Relaxed structures from a DFT study of these cases:
- bis(tert-butylimido)bis(dimethylamido)molybdenum adsorbed on bare cubic TaN(100), distorted
- the reaction Mo(NtBu)2(NMe2)2 → Mo(NtBu)2(NMe2)* + NMe2* (Mo(NtBu)2(NMe2)2 = bis(tert-butylimido)bis(dimethylamido)molybdenum) on bare cubic TaN(100), distorted
- the reaction Mo(NtBu)2(NMe2)2 → Mo(NtBu)(NMe2)2* + NtBu* (Mo(NtBu)2(NMe2)2 = bis(tert-butylimido)bis(dimethylamido)molybdenum) on bare cubic TaN(100), distorted

They can include metastable forms and reference structures, such as a clean host or a free molecule. Learned potentials proposed many of the starting structures, and made any amorphous part.

A slab (C12H30MoN52Ta48), relaxed in r2SCAN+rVV10 with the first 32 atoms held:
143
Lattice="12.4087 0 0 0 12.4087 0 0 0 27.5" pbc="T T F"
N 0 0 6
N 3.102 0 6
N 6.204 0 6
N 9.306 0 6
Ta 1.551 1.551 6
Ta 4.653 1.551 6
Ta 7.755 1.551 6
Ta 10.858 1.551 6
N 0 3.102 6
N 3.102 3.102 6
N 6.204 3.102 6
N 9.306 3.102 6
Ta 1.551 4.653 6
Ta 4.653 4.653 6
Ta 7.755 4.653 6
Ta 10.858 4.653 6
N 0 6.204 6
N 3.102 6.204 6
N 6.204 6.204 6
N 9.306 6.204 6
Ta 1.551 7.755 6
Ta 4.653 7.755 6
Ta 7.755 7.755 6
Ta 10.858 7.755 6
N 0 9.306 6
N 3.102 9.306 6
N 6.204 9.306 6
N 9.306 9.306 6
Ta 1.551 10.858 6
Ta 4.653 10.858 6
Ta 7.755 10.858 6
Ta 10.858 10.858 6
Ta 9.152 0.058 8.118
N 4.601 1.381 8.091
N 10.86 1.39 8.142
N 1.635 1.753 8.09
Ta 9.459 3.087 8.12
N 1.628 4.474 8.12
N 7.786 4.495 8.13
N 10.839 4.809 8.134
N 4.666 4.879 8.087
Ta 9.18 6.231 8.144
N 4.655 7.568 8.081
N 10.884 7.571 8.103
N 1.501 7.932 8.12
N 7.784 7.965 8.095
Ta 9.491 9.319 8.13
N 7.782 10.716 8.115
N 4.587 11 8.084
N 10.861 11.085 8.065
Ta 2.869 12.383 8.127
Ta 0.18 0.025 8.173
Ta 6.287 0.021 8.203
N 7.745 1.744 8.154
Ta 3.334 3.131 8.158
Ta 6.073 3.115 8.201
Ta 12.341 3.099 8.224
Ta 0.168 6.181 8.175
Ta 2.918 6.237 8.163
Ta 6.337 6.238 8.247
Ta 3.236 9.265 8.181
Ta 6.04 9.298 8.21
Ta 12.233 9.32 8.175
N 1.531 10.685 8.186
Ta 4.798 1.503 10.218
Ta 1.449 1.621 10.214
Ta 10.988 1.661 10.242
Ta 1.436 4.519 10.226
Ta 11.004 4.511 10.243
Ta 4.713 4.628 10.186
Ta 7.672 4.741 10.22
Ta 7.672 7.684 10.186
Ta 10.874 10.778 10.153
Ta 4.828 11.021 10.196
Ta 7.642 10.995 10.216
N 3.093 0.018 10.3
Ta 7.651 1.463 10.254
N 3.091 6.121 10.34
Ta 1.52 7.759 10.343
N 9.225 9.346 10.293
N 9.314 0.019 10.381
N 3.151 3.073 10.411
N 9.327 3.1 10.37
N 9.312 6.178 10.373
Ta 4.764 7.779 10.356
Ta 10.853 7.801 10.401
N 12.4 9.316 10.403
N 3.213 9.408 10.389
N 12.406 6.202 10.462
N 6.27 9.359 10.48
N 12.387 12.387 10.475
N 6.263 3.121 10.598
N 6.168 6.174 10.642
Ta 1.546 10.753 10.681
N 6.216 0.04 10.968
N 0.01 3.083 10.972
N 10.582 8.046 12.422
Mo 2.646 8.851 12.522
H 11.275 10.03 12.542
N 4.647 7.999 12.551
N 1.867 10.751 12.583
H 1.013 0.94 12.698
H 2.81 0.903 12.769
H 9.494 9.84 12.751
H 5.4 9.97 12.846
H 4.055 5.994 12.866
H 9.908 6.112 12.915
H 12.353 6.213 13.048
H 8.655 7.358 13.008
C 10.481 9.384 12.955
H 1.459 5.299 13.175
H 5.778 6.322 13.171
C 9.735 7.155 13.185
H 6.555 8.686 13.19
C 1.887 0.7 13.318
C 4.762 6.722 13.272
C 5.493 8.964 13.264
C 0.663 5.79 13.749
N 1.915 7.868 13.775
C 1.827 11.64 13.757
H 12.078 11.692 13.902
H 10.625 9.414 14.042
H 3.96 11.529 14.139
H 1.85 1.364 14.185
H 4.54 6.869 14.33
H 9.902 7.27 14.263
H 5.217 9.003 14.325
H 0.172 5.032 14.365
C 0.523 11.402 14.518
C 1.262 6.898 14.618
H 11.886 8.092 14.733
C 3.021 11.36 14.673
H 0.43 10.346 14.774
H 2.997 10.325 15.023
H 2.979 5.639 15.097
C 0.162 7.599 15.417
H 0.5 11.993 15.437
H 2.999 12.022 15.543
C 2.269 6.289 15.605
H 12.015 6.878 16.021
H 2.818 7.075 16.128
H 0.596 8.348 16.083
H 1.731 5.693 16.346

A slab (C12H30MoN52Ta48), relaxed in r2SCAN+rVV10 with the first 32 atoms held:
143
Lattice="12.4087 0 0 0 12.4087 0 0 0 27.5" pbc="T T F"
N 0 0 6
N 3.102 0 6
N 6.204 0 6
N 9.306 0 6
Ta 1.551 1.551 6
Ta 4.653 1.551 6
Ta 7.755 1.551 6
Ta 10.858 1.551 6
N 0 3.102 6
N 3.102 3.102 6
N 6.204 3.102 6
N 9.306 3.102 6
Ta 1.551 4.653 6
Ta 4.653 4.653 6
Ta 7.755 4.653 6
Ta 10.858 4.653 6
N 0 6.204 6
N 3.102 6.204 6
N 6.204 6.204 6
N 9.306 6.204 6
Ta 1.551 7.755 6
Ta 4.653 7.755 6
Ta 7.755 7.755 6
Ta 10.858 7.755 6
N 0 9.306 6
N 3.102 9.306 6
N 6.204 9.306 6
N 9.306 9.306 6
Ta 1.551 10.858 6
Ta 4.653 10.858 6
Ta 7.755 10.858 6
Ta 10.858 10.858 6
Ta 9.154 0.048 8.121
N 4.604 1.381 8.092
N 10.862 1.386 8.139
N 1.638 1.755 8.09
Ta 9.469 3.087 8.118
N 1.643 4.473 8.123
N 7.802 4.502 8.132
N 10.827 4.817 8.137
N 4.668 4.88 8.089
N 4.665 7.57 8.078
N 10.9 7.568 8.072
N 1.491 7.927 8.119
N 7.762 7.975 8.088
Ta 9.482 9.313 8.141
N 7.779 10.712 8.116
N 4.579 10.999 8.085
N 10.865 11.08 8.061
Ta 2.868 12.38 8.127
Ta 0.18 0.025 8.174
Ta 6.286 0.02 8.201
N 7.753 1.741 8.152
Ta 3.338 3.131 8.16
Ta 6.081 3.116 8.199
Ta 12.345 3.102 8.217
Ta 0.172 6.17 8.168
Ta 2.927 6.243 8.161
Ta 6.343 6.24 8.25
Ta 9.183 6.256 8.161
Ta 3.227 9.258 8.184
Ta 6.032 9.301 8.219
Ta 12.23 9.318 8.181
N 1.527 10.684 8.189
Ta 4.8 1.505 10.218
Ta 1.451 1.62 10.214
Ta 10.989 1.665 10.237
Ta 1.436 4.515 10.228
Ta 11.006 4.512 10.244
Ta 4.718 4.623 10.187
Ta 7.675 4.738 10.221
Ta 7.695 7.691 10.192
Ta 10.85 10.785 10.163
Ta 4.825 11.024 10.198
Ta 7.639 10.992 10.215
N 3.093 0.021 10.302
Ta 7.653 1.462 10.253
N 3.091 6.121 10.337
Ta 1.52 7.766 10.339
N 9.216 9.35 10.316
N 9.313 0.025 10.384
N 3.155 3.074 10.412
N 9.33 3.099 10.366
N 0.006 6.2 10.442
N 9.322 6.16 10.387
Ta 4.751 7.787 10.355
Ta 10.844 7.795 10.357
N 12.385 9.322 10.396
N 3.212 9.415 10.401
N 6.266 9.36 10.482
N 12.386 12.383 10.46
N 6.267 3.12 10.6
N 6.165 6.182 10.629
Ta 1.543 10.748 10.678
N 6.216 0.04 10.971
N 0.009 3.08 10.976
N 10.58 8.076 12.403
H 10.333 10.214 12.392
Mo 2.618 8.847 12.532
H 8.453 7.876 12.584
N 4.621 8.001 12.553
N 1.85 10.757 12.583
H 2.583 0.991 12.664
H 0.79 0.857 12.751
H 5.331 9.988 12.847
H 4.06 5.989 12.869
H 9.404 6.415 12.924
C 10.895 9.379 12.919
H 11.961 9.59 12.852
H 12.323 6.125 13.009
C 9.423 7.501 13.029
H 1.487 5.299 13.105
H 5.778 6.342 13.171
H 6.513 8.73 13.19
C 1.73 0.712 13.293
C 4.756 6.728 13.274
C 5.447 8.984 13.266
C 0.667 5.732 13.693
C 1.854 11.66 13.747
N 1.848 7.857 13.759
H 4.02 11.723 13.885
H 10.586 9.504 13.964
H 9.362 7.757 14.095
H 12.138 11.54 14.15
H 1.718 1.385 14.154
H 0.228 4.937 14.301
H 4.535 6.87 14.333
H 5.172 9.019 14.326
C 3.163 11.499 14.526
C 1.206 6.857 14.581
H 11.722 7.89 14.682
C 0.672 11.33 14.659
H 0.694 10.274 14.932
H 3.258 10.476 14.899
H 2.967 5.669 15.081
C 0.051 7.484 15.368
H 3.187 12.18 15.38
C 2.222 6.285 15.582
H 0.712 11.933 15.569
H 11.979 6.726 15.991
H 0.418 8.281 16.018
H 2.73 7.091 16.116
H 1.7 5.662 16.311

A slab (C12H30MoN52Ta48), relaxed in r2SCAN+rVV10 with the first 32 atoms held:
143
Lattice="12.4087 0 0 0 12.4087 0 0 0 27.5" pbc="T T F"
N 0 0 6
N 3.102 0 6
N 6.204 0 6
N 9.306 0 6
Ta 1.551 1.551 6
Ta 4.653 1.551 6
Ta 7.755 1.551 6
Ta 10.858 1.551 6
N 0 3.102 6
N 3.102 3.102 6
N 6.204 3.102 6
N 9.306 3.102 6
Ta 1.551 4.653 6
Ta 4.653 4.653 6
Ta 7.755 4.653 6
Ta 10.858 4.653 6
N 0 6.204 6
N 3.102 6.204 6
N 6.204 6.204 6
N 9.306 6.204 6
Ta 1.551 7.755 6
Ta 4.653 7.755 6
Ta 7.755 7.755 6
Ta 10.858 7.755 6
N 0 9.306 6
N 3.102 9.306 6
N 6.204 9.306 6
N 9.306 9.306 6
Ta 1.551 10.858 6
Ta 4.653 10.858 6
Ta 7.755 10.858 6
Ta 10.858 10.858 6
N 10.938 7.575 8.045
N 4.62 1.386 8.107
N 10.786 1.381 8.085
N 1.605 1.727 8.11
N 7.782 1.757 8.137
Ta 9.507 3.139 8.126
N 1.587 4.443 8.147
N 7.803 4.519 8.131
N 4.618 4.833 8.086
Ta 0.216 6.176 8.058
Ta 2.886 6.195 8.145
N 4.611 7.574 8.086
N 7.769 7.913 8.129
N 7.789 10.645 8.13
N 1.564 10.671 8.126
N 4.6 11.01 8.097
N 10.787 11.013 8.092
Ta 9.103 12.403 8.144
Ta 3.304 3.105 8.159
Ta 6.072 3.115 8.194
Ta 12.279 3.088 8.153
N 10.91 4.801 8.183
Ta 6.293 6.208 8.207
Ta 9.25 6.227 8.166
N 1.55 7.91 8.187
Ta 3.254 9.284 8.167
Ta 6.063 9.299 8.185
Ta 9.484 9.256 8.176
Ta 12.261 9.297 8.208
Ta 0.079 12.405 8.192
Ta 2.926 12.398 8.157
Ta 6.279 12.406 8.191
Ta 1.458 1.411 10.21
Ta 7.625 1.429 10.234
Ta 10.989 1.435 10.192
Ta 4.782 1.454 10.222
Ta 4.802 4.697 10.198
Ta 7.629 4.772 10.229
Ta 4.782 7.674 10.203
Ta 7.599 7.664 10.232
Ta 4.782 10.947 10.22
Ta 7.648 10.935 10.228
Ta 1.415 10.97 10.234
Ta 10.963 10.987 10.21
N 3.129 3.096 10.301
N 9.367 3.127 10.309
N 3.145 6.2 10.343
N 12.312 6.249 10.295
Ta 10.776 7.863 10.278
N 3.106 9.274 10.332
N 9.289 0.014 10.439
N 0.023 3.087 10.394
N 9.294 6.18 10.389
N 0.038 9.296 10.422
N 9.256 9.371 10.378
Ta 1.509 4.714 10.45
N 3.095 12.393 10.452
N 6.259 3.088 10.55
N 6.222 9.309 10.564
Ta 10.886 4.624 10.69
Ta 1.556 7.704 10.68
N 6.205 12.396 10.932
N 0.003 0.002 10.99
N 6.185 6.198 10.959
Mo 0.184 6.108 12.389
N 10.882 7.779 12.458
N 1.761 4.542 12.58
N 10.974 4.644 12.584
N 1.617 7.653 12.596
H 3.417 5.817 12.697
H 9.255 6.465 12.699
H 12.198 9.399 12.709
H 9.997 2.108 12.812
H 2.183 2.488 12.81
H 0.453 2.917 12.77
H 3.807 4.076 12.781
H 4.166 8.621 12.764
H 8.864 8.184 12.937
H 10.479 9.797 12.937
H 2.256 10.252 12.9
H 8.386 4.015 12.964
C 1.426 3.227 13.125
C 3.093 4.863 13.087
C 9.624 7.398 13.099
C 11.261 9.034 13.103
H 11.545 2.109 13.686
C 10.52 2.468 13.706
H 4.174 7.115 13.711
C 3.812 8.138 13.683
C 10.4 4.003 13.782
C 2.278 8.259 13.766
C 8.889 4.274 13.903
C 2.005 9.773 13.854
H 0.975 10.004 14.108
H 1.432 3.235 14.223
H 3.113 4.889 14.185
H 8.661 5.306 14.153
H 9.749 7.302 14.187
H 11.349 8.909 14.191
H 4.272 8.672 14.518
H 10.03 2.014 14.57
H 2.645 10.218 14.619
H 8.464 3.639 14.684
H 12.177 4.31 14.996
C 11.109 4.535 15.029
H 1.98 6.509 15.02
C 1.762 7.579 15.037
H 10.984 5.619 15.098
H 0.679 7.712 15.119
H 10.698 4.091 15.939
H 2.221 8.004 15.932
